Crystal  System  Theory  Remark  Distance from the attacked Al to the leaving O [Å]  Distance from the attacked Al to the molecule's F [Å]  Distance from the molecule's F to the transferred H [Å]  Distance from the leaving O to the transferred H [Å]
amorphous-phase Al2O3  reaction Al-O + HF → Al-F + H-O of one molecule with one Al-O bond, state: product, site: one 1.88 Å bond selected for low TS energy, attacked Al neighbours: 5 O, leaving O neighbours: 3 Al, angles to the bond at O: 94°, 131°  r²SCAN+rVV10  a learned potential made the glass; other bonds change too  2.38  1.94  2.60  0.98
amorphous-phase Zr2Al2O7  reaction Al-O + HF → Al-F + H-O of one molecule with one Al-O bond, at one 1.76 Å bond picked for a low product, with the attacked Al bonded to 4 O, and the leaving O to 3 Al at angles of 116° and 141° to the bond, in the product  r²SCAN+rVV10  a learned potential made the glass; other bonds change too; the molecule splits at another bond first; the attacked bond doesn't fully break  1.90  1.76  2.39  1.00